Simulation summary

According to r2SCAN meta-GGA, Si segregated to the coincidence interface between Cu(001) and TiN(001) (on the most strongly compressed Cu site, 0.83 nm²/solute, 13:9 matched surface cells, rotated 33.7°, TiN strained by 1.5%/1.5%) (remark: not checked against measurements; an idealized interface, with no sites tried inside the TiN) has a segregation energy from a substitutional site in bulk Cu (negative if bound) of -0.20 eV.
At the GGA-PBEsol level, Bi at the Cu(111)/N-terminated wurtzite AlN(0001̄) coincidence interface (area per solute 0.72 nm², supercell with 13:9 surface cells, rotation angle 13.9°, in-plane strains in AlN of -2.2% and -2.2%) (remark: not checked against measurements; an idealized interface, with no sites tried inside the AlN; the cell's two interfaces act on each other across the thin layer; may depend strongly on the coverage) shows a segregation energy from a substitutional site in bulk Cu (negative if bound) (most stable site) of -1.95 eV.
According to GGA-PBEsol, Y at the coincidence interface of Cu(111) with bcc Ta(110) (one solute atom per 0.78 nm², matched at 14:10 surface cells, rotated by 10.2°, Ta strained by 3.1% and -2.7%) (remark: not checked against measurements; an idealized interface, with no sites tried inside the Ta) has a segregation energy from a substitutional site in bulk Cu (negative if bound) (most stable site) of -0.53 eV.
At the r2SCAN meta-GGA level, F at the Σ13 (431)[-111] symmetric tilt grain boundary in fcc Cu (substituting for Cu 0.8 Å from the boundary plane, one solute atom per 0.98 nm²) (remark: this method missed its lab check; the solute relaxes over 1 Å off that site) shows a segregation energy from a substitutional site in bulk Cu (negative if bound) of -0.79 eV.
At the r2SCAN meta-GGA level, Pd at the Cu(111)/Ti(0001) coincidence interface (A = 0.66 nm² per solute, coincidence lattice of 4:3 surface meshes, azimuthal rotation 30°, Ti strained by -0.6% and -0.6%) (remark: not checked against measurements; an idealized interface, with no sites tried inside the Ti) shows a segregation energy from a substitutional site in bulk Cu (negative if bound) (most stable site) of -0.37 eV.
At the r2SCAN meta-GGA level, Si at the Ta-terminated Cu(111)/B1-TaN(111) coincidence interface (area per solute 0.72 nm², supercell with 13:9 surface cells, rotation angle 13.9°, in-plane strains in TaN of -2.3% and -2.3%) (remark: not checked against measurements; an idealized interface, with no sites tried inside the TaN; the partner has distorted) shows a segregation energy from a substitutional site in bulk Cu (negative if bound) (most stable site) of -0.58 eV.
According to r2SCAN meta-GGA, Sb at the coincidence interface of Cu(111) with Ru(0001) (substituting on the most compressed Cu site, one solute atom per 0.72 nm², matched at 13:12 surface cells, rotated by 16.1°, Ru strained by -2.7% and -2.7%) (remark: not checked against measurements; an idealized interface, with no sites tried inside the Ru) has a segregation energy from a substitutional site in bulk Cu (negative if bound) of 0.08 eV.
According to r2SCAN meta-GGA, Os at the Cu/β-Si₃N₄ coincidence phase boundary, (111) plane of Cu against (0001) plane of β-Si₃N₄ (area per solute 0.50 nm², supercell with 9:1 surface cells, rotation angle 0°, in-plane strains in Si₃N₄ of -0.3% and -0.3%) (remark: not checked against measurements; an idealized interface, with no sites tried inside the Si3N4) has a segregation energy from a substitutional site in bulk Cu (negative if bound) (most stable site) of -0.40 eV.